Q: What does r2SCAN+rVV10 give for an interstitial Ag atom in Cd9Te7Se2 in F222, No. 22?
A: The volume occupied by a single inserted Ag atom is 18.6 Å³ and the net cell magnetic moment change ΔM for one added Ag atom is 0.00 Bohr magnetons.

Task: estimate the r2SCAN+rVV10 result for CsNd12Co12Si12 in Cmmm.
Answer: formation enthalpy -0.6 eV/atom